Computed values

compound  space group  system  method  mean LTC at 600 K (phonon Boltzmann equation, machine-learned force field) [W/(m K)]  largest principal value of the lattice thermal conductivity tensor at 600 K (machine learning interatomic potential, phonon BTE) [W/(m K)]  phonon thermal conductivity κph in the direction where it is lowest, from the Boltzmann equation with an ML potential at 600 K [W/(m K)]  max-to-min anisotropy ratio of the phonon thermal conductivity at 600 K from BTE calculations with a machine-learned force field  MLIP-BTE average κ_lat at 600 K with no isotope scattering [W/(m K)]  mode-averaged relative phonon linewidth ⟨Γ/ω⟩ (MLFF + BTE, 600 K) [%]
YPO4  I41/a  temperature: 600  Boltzmann equation in PET-MAD (on a structure that the potential relaxed and DFT didn't)  4.60  5.30  3.10  1.73  4.60  2.2
zirconia (ZrO2)  No. 136  temperature: 600  Boltzmann equation in PET-MAD (on a structure that the potential relaxed and DFT didn't)  8.20  10.10  7.20  1.41  8.20  5.0
AcTaO4  No. 88  temperature: 600  Boltzmann equation in PET-MAD (on a structure that the potential relaxed and DFT didn't)  1.80  1.90  1.70  1.18  1.80  4.8